Crystal & Symmetry & System & Method & Remark & ρ(300 K) [μΩ·cm] \\
\hline
TiTaNb$_{2}$ & F$\bar{4}$3m & lattice fixed to that of TiTaW$_{2}$ & GGA-PBEsol & doubtful & 29.2 \\
Ta2NbGeSi5 & No. 5 & - & r²SCAN & - & 33.8 \\
Nb$_{4}$ZnAlN$_{2}$ & P$\bar{6}$m2 & - & GGA-PBEsol & - & 40.1 \\
cubic ZrPt$_{3}$ & - & - & r²SCAN & - & 11.2 \\
vanadium(II) selenide & Pnma & - & GGA-PBEsol & - & 70.6 \\
Ta$_{5}$Mo$_{2}$ & R$\bar{3}$m & - & GGA-PBEsol & - & 13.7 \\
NbO-type tungsten mononitride & - & +1% (001) biaxial strain & GGA-PBEsol & - & 18.4 \\
MgGa$_{2}$ & R32 & - & GGA-PBEsol & - & 12.9 \\
AlAgCu$_{2}$ & P2/m & lattice fixed to that of NiAgCu$_{2}$ & GGA-PBEsol & - & 4.9 \\
Ru$_{4}$Zn$_{2}$GaGe & P4/mmm & - & r²SCAN & - & 14.8 \\
Zr$_{2}$PdPtCu$_{2}$In$_{2}$ & P$\bar{4}$m2 & - & r²SCAN & - & 46.1 \\
LaNiSiN & P4/nmm & - & GGA-PBEsol & - & 20.1 \\
Y$_{2}$PdRh & P4/mmm & - & r²SCAN & - & 10.8 \\
Mo6GeSi & Pm-3 & - & GGA-PBEsol & - & 13.9 \\
Y2CuPt & Fm-3m & - & r²SCAN & - & 19.5 \\
Sc$_{2}$TeS & P6$_{3}$/mmc & (0001) biaxial strain, ε$_{∥}$ = -3.6%, ε$_{⊥}$ = 0 & r²SCAN & - & 23.0 \\
ZrNb$_{5}$C$_{6}$ & P4/mmm & - & GGA-PBEsol & - & 22.4 \\
Ti3WIn2 & P4/mmm & - & GGA-PBEsol & - & 70.0 \\
Zr$_{3}$MoRh$_{2}$ & P4/mmm & - & r²SCAN & - & 24.8 \\
SrZnIn$_{2}$Sn & I4mm & - & r²SCAN & - & 34.7 \\
Pd2Ga2Ge & P-3m1 & - & r²SCAN & - & 18.5 \\
CuAuIn$_{4}$ & P4/mmm & - & r²SCAN & - & 7.0 \\
MgPt$_{2}$In & Cmcm & - & r²SCAN & - & 5.9 \\
CuAl7 & P-1 & on the lattice of AgAl7 & r²SCAN & - & 6.3 \\